DFT (PBE) gives monoclinic HfZrO<sub>4</sub> (P2<sub>1</sub>/c, #14) (shear strain of +2.25% between the [001] and [010] directions) (remark: doubtful) a m<sub>e</sub>* of 0.78 m_e.